Simulation summary

crystal	symmetry	system	method	result	observed
ScAlO3	Pm-3m, no. 221	-	PBEsol	C44 129.8 GPa; VRH Poisson's ratio 0.234; longitudinal wave velocity of the polycrystalline aggregate 9.695 km s⁻¹; polycrystalline transverse sound velocity 5.711 km s⁻¹; Θ_D (elastic) 892.9 K	ScAlO3 (perovskite, Pnma): longitudinal speed of sound 10.08 km/s (isotropic aggregate), transverse speed of sound 5.72 km/s (isotropic aggregate value)
CSiO4	P-6m2, no. 187	-	HSE06@PBE	computed E_g^dir 7.437 eV	-
Li2NbTaO6	R3	-	SevenNet-l3i5 (machine-learned potential)	atomic volume 11.7 Å3/atom	-
Ni9PtFe2	P4/mmm, no. 123	-	EAM (force field)	C44 116.6 GPa; VRH Poisson's ratio 0.323; longitudinal wave velocity of the polycrystalline aggregate 5.111 km s⁻¹; polycrystalline transverse sound velocity 2.614 km s⁻¹; Θ_D (elastic) 390.1 K	-
antiperovskite Mn3PdN	Pm-3m	spins alternating (111) planes	r2SCAN	density of states N(E) averaged over approximately E_F ± 0.4 eV 0.711 states/eV per atom; maximum spin magnetic moment on a single atom 3.521 μB	-
Nb2Hf3Se10	I4/mmm, no. 139	-	PBEsol	formation energy -0.71 eV/atom	-
PtSeTe	P3m1	+2% uniaxial strain along [1-100]	r2SCAN+D3(BJ)	density of states N(E) averaged over approximately E_F ± 0.2 eV 0.288 states/eV per atom; mean carrier speed at the Fermi energy 5.087 10⁵ m/s; total energy per atom referenced to zero strain 3.404 meV atom⁻¹; uniaxial normal stress (compression negative) 2.465 GPa	-
In6AlAs7	I-4m2	-	LDA	formation energy -0.23 eV/atom	-
MgCoO2	Cm	-	PBE	⟨d_NN⟩ (Co site, 4-fold coordination) 1.989 Å	-
WTe2	-	ultrathin sheet	PBE	mean in-plane stiffness (2D Young's modulus) 85.92 N/m	-
Rb2PbO3	Cmcm	-	r2SCAN	computed energy band gap 1.84 eV	-
ordered Ba0.5Sr0.5ZrO3	Amm2, no. 38	+1% biaxial strain in the (001) plane	PBEsol	computed energy band gap 3.12 eV	-
Ni3Eu2Ge2	Pmma, no. 51	-	PBE+U	atomic volume 19.4 Å3/atom	-
CuAl	P4/nmm, no. 129	-	EAM (force field)	energy relative to the CsCl-type phase 10.38 meV atom⁻¹	-
FeMnAgF6	P321, no. 150	-	r2SCAN	maximum spin magnetic moment on a single atom 4.580 μB	-
HfZr2TiO8	I-42m	-	r2SCAN	cell parameter a 5.031 Å; cell length c 10.40 Å; density 6.769 g/cm^3; nearest-neighbor distance averaged over all atoms 1.983 Å; shortest Zr–neighbor distance in the first coordination shell 2.055 Å; maximum first-shell bond length around zirconium 2.055 Å	-